Simulation summary

B2S3 (boron sulfide) (Cm), (22-1) face by r2SCAN (remark: may be polar) -> surface energy per unit area 0.34 J/m2
Li2VN2 (P42/nmc), (001) surface by r2SCAN -> surface energy per unit area 0.71 J/m2
rock salt thorium monocarbide(100) slab by r2SCAN -> surface energy per unit area 0.88 J/m2
MgAl2Se4(100) slab (P-42m) by r²SCAN+rVV10 -> surface energy per unit area 0.57 J/m2
FeNbTe2 (P3m1), (0001) surface by r²SCAN+rVV10 -> surface energy per unit area 0.19 J/m2
Ti6CrFe5N2(10-11) slab (R-3m) by r2SCAN -> surface energy per unit area 2.20 J/m2
BaSrAlRuO6 (F-43m), (211) surface by r2SCAN -> surface energy per unit area 1.37 J/m2
MnRhGe (P63/mmc), (11-24) surface by r2SCAN -> surface energy per unit area 1.29 J/m2
Re3Al(321) slab (Pm-3n) by PBEsol -> surface energy per unit area 2.62 J/m2
ScPt2Zn(211) slab (Fm-3m) by r2SCAN -> surface energy per unit area 1.47 J/m2
MgTi4Fe2(101) slab (I4/mmm) by r2SCAN -> surface energy per unit area 1.71 J/m2
Ti5NbNi4(111) slab (P4/m), nonmagnetic calculation by r2SCAN -> surface energy per unit area 2.20 J/m2
La2MgSiO6 (R-3), (02-21) surface by r2SCAN -> surface energy per unit area 1.46 J/m2
HfTiMnNiSi2 (P31m), (10-12) surface by r²SCAN+rVV10 -> surface energy per unit area 2.63 J/m2
LiGaS2 (I-42d), (211) surface by r2SCAN -> surface energy per unit area 0.69 J/m2
HfN2 (hafnium dinitride) (I4/mcm), (213) face by r2SCAN -> surface energy per unit area 1.92 J/m2
Re3Si(12-32) slab (R-3c) by PBEsol -> surface energy per unit area 2.49 J/m2
Nb6BiSb(210) slab (F4132) by r2SCAN -> surface energy per unit area 2.01 J/m2
Mn3VTe4(21-31) slab (P63/mmc) by r²SCAN+rVV10 (remark: perhaps lowered by a distortion) -> surface energy per unit area 0.74 J/m2
La3AlO (Pm-3m), (110) surface by r²SCAN+rVV10 -> surface energy per unit area 1.31 J/m2
tau-Ti3Co20B6(111) slab by r2SCAN -> surface energy per unit area 2.63 J/m2
Mn3Ti2TcO9(10-12) slab (P3c1) by r²SCAN+U (remark: may be polar) -> surface energy per unit area 1.57 J/m2
MgZnScAlS5(0001) slab (P3m1) by r²SCAN+rVV10 (remark: may be polar) -> surface energy per unit area 0.35 J/m2
ZnGaAlAs2S(116) slab (Imm2) by r2SCAN -> surface energy per unit area 0.66 J/m2